Relaxed structures from a DFT study of these cases:
- Pd in place of one Mo atom in the top plane of the stepped Mo(321) surface
- Pd in place of one Mo atom 0.7 Å below the stepped Mo(321) surface
- Pd in place of one Mo atom 2.3 Å below the stepped Mo(321) surface
- Pd in place of one Mo atom 4.0 Å below the stepped Mo(321) surface

They can include metastable forms, forms that only their symmetry keeps from distorting, and reference structures, such as a clean host or a free molecule. Many lattices were held, and may come from another functional. Learned potentials proposed many of the starting structures, and made any amorphous part.

A slab (38 Mo and 1 Pd atoms), relaxed in rev-vdW-DF2 with the first 12 atoms held:
39
Lattice="8.1806 0 0 -3.6358 6.802 0 0 0 23.6" pbc="T T F"
Mo 0.909 1.943 5.5
Mo 3.636 1.943 5.5
Mo 6.363 1.943 5.5
Mo 0 4.373 6.341
Mo 2.727 4.373 6.341
Mo 5.454 4.373 6.341
Mo 0 0 7.183
Mo 2.727 0 7.183
Mo 5.454 0 7.183
Mo -0.909 2.429 8.025
Mo 1.818 2.429 8.025
Mo 4.545 2.429 8.025
Mo -1.85 4.841 8.815
Mo 0.874 4.848 8.807
Mo 3.604 4.839 8.804
Mo 0.882 0.465 9.677
Mo 3.607 0.466 9.683
Mo 6.333 0.466 9.684
Mo -0.011 2.907 10.519
Mo 2.708 2.915 10.529
Mo 5.441 2.903 10.518
Mo -0.904 5.338 11.397
Mo 1.825 5.34 11.378
Mo 4.552 5.347 11.374
Mo 1.827 0.968 12.223
Mo 4.554 0.962 12.215
Mo 7.291 0.952 12.236
Mo 3.624 3.394 13.04
Mo 6.339 3.374 12.998
Mo 0.878 3.399 13.082
Mo -2.754 5.775 13.915
Mo 2.703 5.819 13.923
Mo 0.001 5.874 13.907
Mo -0.032 1.385 14.605
Mo 2.673 1.444 14.626
Mo 5.407 1.479 14.615
Mo 1.861 3.831 15.39
Mo 4.404 3.858 15.397
Pd -1.001 3.859 15.457

A slab (38 Mo and 1 Pd atoms), relaxed in rev-vdW-DF2 with the first 12 atoms held:
39
Lattice="8.1806 0 0 -3.6358 6.802 0 0 0 23.6" pbc="T T F"
Mo 0.909 1.943 5.5
Mo 3.636 1.943 5.5
Mo 6.363 1.943 5.5
Mo 0 4.373 6.341
Mo 2.727 4.373 6.341
Mo 5.454 4.373 6.341
Mo 0 0 7.183
Mo 2.727 0 7.183
Mo 5.454 0 7.183
Mo -0.909 2.429 8.025
Mo 1.818 2.429 8.025
Mo 4.545 2.429 8.025
Mo -1.847 4.846 8.803
Mo 0.877 4.846 8.813
Mo 3.601 4.85 8.811
Mo 0.89 0.467 9.674
Mo 3.609 0.47 9.69
Mo 6.338 0.469 9.668
Mo -0.017 2.904 10.528
Mo 2.716 2.913 10.519
Mo 5.44 2.918 10.523
Mo -0.899 5.337 11.383
Mo 1.827 5.348 11.377
Mo 4.562 5.336 11.378
Mo 7.278 0.941 12.168
Mo 1.818 0.978 12.239
Mo 4.56 0.975 12.235
Mo 0.942 3.421 13.047
Mo 3.647 3.411 13.042
Mo -1.786 3.357 13.071
Mo -2.731 5.779 13.912
Mo -0.052 5.841 13.946
Mo 2.696 5.84 13.915
Pd -0.118 1.429 14.665
Mo 2.711 1.411 14.65
Mo 5.3 1.467 14.664
Mo 1.801 3.835 15.34
Mo 4.514 3.873 15.382
Mo -0.999 3.958 15.391

A slab (38 Mo and 1 Pd atoms), relaxed in rev-vdW-DF2 with the first 12 atoms held:
39
Lattice="8.1806 0 0 -3.6358 6.802 0 0 0 23.6" pbc="T T F"
Mo 0.909 1.943 5.5
Mo 3.636 1.943 5.5
Mo 6.363 1.943 5.5
Mo 0 4.373 6.341
Mo 2.727 4.373 6.341
Mo 5.454 4.373 6.341
Mo 0 0 7.183
Mo 2.727 0 7.183
Mo 5.454 0 7.183
Mo -0.909 2.429 8.025
Mo 1.818 2.429 8.025
Mo 4.545 2.429 8.025
Mo -1.846 4.849 8.813
Mo 0.881 4.846 8.803
Mo 3.607 4.849 8.812
Mo 0.88 0.473 9.676
Mo 3.617 0.478 9.667
Mo 6.345 0.457 9.691
Mo -0.018 2.918 10.546
Mo 2.713 2.906 10.519
Mo 5.428 2.905 10.479
Mo -0.879 5.394 11.335
Mo 1.832 5.34 11.383
Mo 4.58 5.309 11.402
Mo 7.297 0.932 12.218
Mo 1.836 0.957 12.227
Mo 4.576 1.004 12.241
Pd -1.801 3.412 12.963
Mo 0.935 3.403 13.054
Mo 3.631 3.389 13.071
Mo -2.77 5.84 13.943
Mo -0.048 5.778 13.918
Mo 2.701 5.833 13.938
Mo 2.657 1.395 14.643
Mo -0.136 1.557 14.594
Mo 5.331 1.41 14.667
Mo 4.52 3.847 15.341
Mo 1.802 3.846 15.396
Mo -0.845 3.903 15.482

A slab (38 Mo and 1 Pd atoms), relaxed in rev-vdW-DF2 with the first 12 atoms held:
39
Lattice="8.1806 0 0 -3.6358 6.802 0 0 0 23.6" pbc="T T F"
Mo 0.909 1.943 5.5
Mo 3.636 1.943 5.5
Mo 6.363 1.943 5.5
Mo 0 4.373 6.341
Mo 2.727 4.373 6.341
Mo 5.454 4.373 6.341
Mo 0 0 7.183
Mo 2.727 0 7.183
Mo 5.454 0 7.183
Mo -0.909 2.429 8.025
Mo 1.818 2.429 8.025
Mo 4.545 2.429 8.025
Mo 0.871 4.839 8.807
Mo 3.588 4.837 8.794
Mo -1.868 4.852 8.832
Mo 6.355 0.437 9.696
Mo 0.898 0.507 9.656
Mo 3.607 0.466 9.671
Mo -0.023 2.907 10.517
Mo 2.723 2.93 10.537
Mo 5.434 2.873 10.496
Mo -0.864 5.334 11.366
Mo 1.797 5.348 11.377
Pd 4.589 5.348 11.417
Mo 1.786 0.918 12.212
Mo 4.537 0.957 12.225
Mo 7.246 1.003 12.238
Mo 6.321 3.444 13.023
Mo 0.889 3.394 13.053
Mo 3.602 3.353 13.065
Mo -0.041 5.819 13.938
Mo 2.696 5.807 13.879
Mo -2.729 5.856 13.995
Mo 2.628 1.422 14.646
Mo 5.355 1.425 14.63
Mo -0.094 1.45 14.619
Mo -1.004 3.842 15.366
Mo 4.485 3.845 15.361
Mo 1.775 3.854 15.362
